Q: What does HISS give for a C dangling bond (backed by three Si) with added H near the interface of SiO2 on 4H-SiC(11-20) (0.9 Å into the 4H-SiC from interface 1) (remark: one site in one model; shallow levels aren't counted; a lower structure may be missing)?
A: The stable charge state across the 4H-SiC band gap is 0.00 e.

Task: estimate the r2SCAN+rVV10 on rev-vdW-DF2 geometries result for an ordered monolayer of the phosphonic acid C18H39O3P (R-PO(OH)2 → RPO3* + H2, R = octadecyl) on bare Mo(110) (3.58 molecules per nm², 1 per cell) (remark: this kind of calculation missed its lab check; such changes were mostly too negative).
Answer: work function shift ΔΦ on coating -1.91 eV

Task: estimate the DD-PBE0 on HSE06 geometries result for a germanium vacancy in diamond-cubic Ge (Fd3̄m) (at the measured lattice, charge -1, spin 1/2, about Cs symmetry, nucleus: Ge with 3 Ge at 2.49 Å, with the most spin) (remark: probably depends on the cell's size; sensitive to the k-mesh).
Answer: net spin within the atom's Voronoi cell 0.216 electrons

Q: What does RPBE ΔSCF on r2SCAN+rVV10 geometries give for an F atom (bonded to Mo) of intact adsorbed MoF6 on bare Ru(0001) (coverage 0.99 per nm²) (remark: not checked against measurements; at best metastable, as a reacted form is lower)?
A: The F 1s XPS chemical shift referenced to F bonded to Mo in the free MoF₆ molecule after addition of the adsorbate-free surface's work function is -5.11 eV.

Task: estimate the r2SCAN+rVV10 result for the band of the bend of H bonded to two Si (one mode per cell) at the reacting site after the step SiH2Cl* → SiH* + HCl(g) (at two bonded surface atoms (Ge-SiH2Cl and Ge-H)) on otherwise H-terminated Si(110) (lateral cell size 1.3 nm²) (remark: not checked against measurements; this method's intensities are noisy on Si and Ge, and weak ones by twofold or more; the product may have lower forms).
Answer: IR intensity per cell with the field normal to the surface 3.2 km/mol

Task: estimate the transition-state theory on optB88-vdW//r2SCAN+rVV10 result for tetrakis(dimethylamido)hafnium adsorbed on a full inhibitor layer of (dimethylamino)trimethylsilane (bound by SiMe3(NMe2) + H* → SiC3H9* + C2H7N; 3.9 per nm²), less one molecule per cell, on OH-terminated amorphous Ta₂O₅ (4.7 OH nm⁻²) (lateral cell area: 1.27 nm²) (remark: not checked against measurements; one patch of a glass that a learned potential made; the slab has a lower form; with estimated vibrations).
Answer: log10[k_des,mol (s⁻¹)] at 150 °C 10.0, log10[k_des,mol (s⁻¹)] at 250 °C 11.7 and log10[k_des,mol (s⁻¹)] at 350 °C 12.9

Q: What does rev-vdW-DF2 give for a 4-layer stack of BN in Ab Ba Ab Ba stacking (sites labeled bottom to top, uppercase for anions and lowercase for cations) (remark: not checked against measurements)?
A: The in-plane lattice constant held at the single-layer value is 2.509 Å, the Eb per interface is 21.01 meV Å⁻², the change in electrostatic potential from the bottom vacuum to the top vacuum is 0.0 mV and the vertical 2D polarization (up is positive) is 0.000 pC/m.

Task: estimate the RPBE on rescaled r2SCAN geometries result for a free-standing 0.39 nm thick (100) film of Ir (Fm3̄m) (2-layer slab) (remark: the relaxation wasn't fully converged; functionals differ widely on its moments).
Answer: DOS at EF 1.63 states/(eV atom)

Task: estimate the transition-state theory on optB88-vdW//r2SCAN+rVV10 result for (cyclopentadienyl)tris(dimethylamido)hafnium adsorbed on a full inhibitor layer of ethanethiol (bound by EtSH + OH* → C2H5S* + H2O; 3.3 per nm²), less one molecule per cell, on OH-terminated amorphous HfO₂ (6.7 OH nm⁻²) (lateral cell area: 1.19 nm²) (remark: not checked against measurements; one patch of a glass that a learned potential made; with estimated vibrations).
Answer: activation energy for molecular desorption from the Arrhenius equation at 250 °C 1.39 eV, log10[k_des,mol (s⁻¹)] at 150 °C 2.6, log10[k_des,mol (s⁻¹)] at 250 °C 5.7 and log10[k_des,mol (s⁻¹)] at 350 °C 7.9

Q: What does ωB97M-V//ωB97X-D3(BJ) give for the gas-phase dissociation GeMe3(OSiH3)⁺ → GeMe2(OSiH3)⁺ + CH3 (remark: not checked against measurements)?
A: The dissociation energy at 0 K is 0.68 eV.

Task: estimate the ωB97M-V//ωB97X-D3(BJ) result for gaseous Sb(OEt) (name: ethoxoantimony).
Answer: Sb 5p weight in the excess-electron MO of the relaxed anion 95 % and RMS radius of the excess-electron orbital in the relaxed anion 2.0 Å

Q: What does LDA + Kubo-Greenwood on PBEsol geometries give for randomly placed P atoms on Ta sites in Ta (Im3̄m) (c = 12.0/100 per lattice site, no phonons, direction-averaged) (remark: not checked against measurements; the lattice partly rebuilt itself on relaxing)?
A: The residual electrical resistivity is 87.9 micro-ohm cm and the residual electrical resistivity normalized by defect concentration is 7.3 μΩ cm per % of sites.